## KLiPdCl6 (#149), (11-20)-oriented surface, 9.4 Å thick film
optB88-vdW results
remark: doubtful: it includes the strain energy of another functional's geometry
surface energy γ: 0.45 J/m2

## Ta2Ru5Al3 (P-1), Hg substituting for Al (site 1 of 2), 1 in 9
mBEEF results
remark: doubtful: it includes the strain energy of another functional's geometry
substitution energy E_sub: 3.77 eV

## RuSnPb (Ima2)
OFR2 results
N(E) within ~0.4 eV of EF: 0.746 states/eV per atom
RuSn2–RuPb2 mixing energy (I4/mcm endmembers as reference): 17.39 meV per atom

## Cu6BiAsS8 (#216)
optB86b-vdW results
remark: doubtful: it includes the strain energy of another functional's geometry
heat of formation: -0.29 eV/atom

## Sc3PdNi2 (#123), (110)-oriented surface, 6.7 Å thick film
r2SCAN+rVV10 results
N(E) within ~0.2 eV of EF: 0.686 states/eV per atom

## MgSe (#59), sulfur replacing selenium (S_Se) (site 2 of 2), 2.78% S substitution
HSE06 results
lattice constant a: 4.222 Å
b-axis length: 12.97 Å
lattice parameter c: 6.205 Å
⟨dNN⟩ (dopant site, 4-fold coordination): 2.479 Å
change in cell volume per atom: -0.351 %

## Mg2RuH6 (#225), neutral ruthenium vacancy (V_Ru), 72-atom supercell, referenced to the pure elements
HSE06 results
remark: doubtful: it includes the strain energy of another functional's geometry
formation energy: 8.57 eV

## BaCu3O4 (Cmmm)
LDA+U results
remark: doubtful
maximum site-projected spin moment: 0.024 Bohr magnetons